First-principles data

* MnZrO4 (space group P2/c): r²SCAN+U (remark: without LO-TO splitting) highest-frequency Γ mode without LO–TO splitting 749 cm-1